* Mg4Pt15Al (space group P4/mmm): r2SCAN Pt 5d electron count per atom (filled states) 9.0, occupied Pt 5d band center relative to the Fermi level -3.38 eV, Al 3p electron count per atom (filled states) 2.1, occupied Al 3p band center relative to the Fermi level -5.02 eV
* Ta3Se2 (space group Aem2): r2SCAN+rVV10 Ta 5d electron count per atom (filled states) 4.0, occupied Ta 5d band center relative to the valence band maximum -2.57 eV, Se 4p electron count per atom (filled states) 4.4, occupied Se 4p band center relative to the valence band maximum -4.30 eV
* C7H6ClFO3S (space group P21/c): r2SCAN+rVV10 S 3p electron count per atom (filled states) 1.4, occupied S 3p band center relative to the valence band maximum -6.85 eV, Cl 3p electron count per atom (filled states) 5.0, occupied Cl 3p band center relative to the valence band maximum -2.83 eV, F 2p electron count per atom (filled states) 5.3, occupied F 2p band center relative to the valence band maximum -5.54 eV
* Ag2BiAlSe4 (space group Pmn21): r2SCAN+rVV10 Se 4p electron count per atom (filled states) 4.7, occupied Se 4p band center relative to the valence band maximum -2.69 eV
* RbSrTaSe4 (space group P21/m): r2SCAN+rVV10 Rb 4p electron count per atom (filled states) 6.0, occupied Rb 4p band center relative to the valence band maximum -10.21 eV, Ta 5d electron count per atom (filled states) 3.7, Se 4p electron count per atom (filled states) 4.8, occupied Se 4p band center relative to the valence band maximum -1.68 eV
* cubic Mn-I boracite (Mn3B7O13I): r2SCAN+U Mn 3d electron count per atom (filled states) 5.2, occupied Mn 3d band center relative to the valence band maximum -2.55 eV, B 2p electron count per atom (filled states) 1.1, occupied B 2p band center relative to the valence band maximum -6.77 eV, O 2p electron count per atom (filled states) 5.0, occupied O 2p band center relative to the valence band maximum -4.55 eV
* La2Pd3AgGa4 (space group P-4m2): r2SCAN Ag 4d electron count per atom (filled states) 9.7, occupied Ag 4d band center relative to the Fermi level -5.35 eV, Ga 4s electron count per atom (filled states) 1.2, occupied Ga 4s band center relative to the Fermi level -6.46 eV, Ga 4p electron count per atom (filled states) 2.1, occupied Ga 4p band center relative to the Fermi level -2.52 eV
* Mg3CrBr8 (space group C2/m): r2SCAN+U+rVV10 Cr 3d electron count per atom (filled states) 4.6, occupied Cr 3d band center relative to the valence band maximum -2.15 eV, Br 4p electron count per atom (filled states) 5.6, occupied Br 4p band center relative to the valence band maximum -3.43 eV
* InRh4S8 (space group F-43m): r2SCAN In 5s electron count per atom (filled states) 1.0, occupied In 5s band center relative to the Fermi level -6.55 eV, In 5p electron count per atom (filled states) 1.5, Rh 4d electron count per atom (filled states) 7.8, occupied Rh 4d band center relative to the Fermi level -2.49 eV, S 3p electron count per atom (filled states) 4.4
* SbAs2 (space group C2/m): r2SCAN+rVV10 Sb 5s electron count per atom (filled states) 1.8, occupied Sb 5s band center relative to the Fermi level -8.63 eV, Sb 5p electron count per atom (filled states) 3.0, occupied Sb 5p band center relative to the Fermi level -2.46 eV, As 4s electron count per atom (filled states) 1.8, occupied As 4s band center relative to the Fermi level -10.40 eV
* La3Cu2Ga (space group Cmmm): r2SCAN La 5d electron count per atom (filled states) 2.3, occupied La 5d band center relative to the Fermi level -1.88 eV, La 4f electron count per atom (filled states) 0.2, occupied La 4f band center relative to the Fermi level -1.32 eV, Cu 3d electron count per atom (filled states) 9.7, occupied Cu 3d band center relative to the Fermi level -3.01 eV
* Ca9Sn5 (space group R-3): r2SCAN Sn 5s electron count per atom (filled states) 1.7, occupied Sn 5s band center relative to the valence band maximum -6.59 eV, Sn 5p electron count per atom (filled states) 4.3, occupied Sn 5p band center relative to the valence band maximum -1.16 eV
* KBa2MnCl8 (space group P-1): r2SCAN+U+rVV10 Cl 3p electron count per atom (filled states) 5.7, occupied Cl 3p band center relative to the valence band maximum -1.74 eV
* FeIr3 (space group C2/m): r2SCAN Fe 3d electron count per atom (filled states) 6.5, occupied Fe 3d band center relative to the Fermi level -3.52 eV, Ir 5d electron count per atom (filled states) 7.9, occupied Ir 5d band center relative to the Fermi level -3.78 eV
* CoSbS3 (space group Pnma): r2SCAN Co 3d electron count per atom (filled states) 7.6, occupied Co 3d band center relative to the valence band maximum -1.91 eV, Sb 5s electron count per atom (filled states) 1.8, occupied Sb 5s band center relative to the valence band maximum -8.79 eV, Sb 5p electron count per atom (filled states) 2.4, S 3p electron count per atom (filled states) 4.5
* MnRuAs (space group P-62m): r2SCAN As 4p electron count per atom (filled states) 3.7, occupied As 4p band center relative to the Fermi level -5.18 eV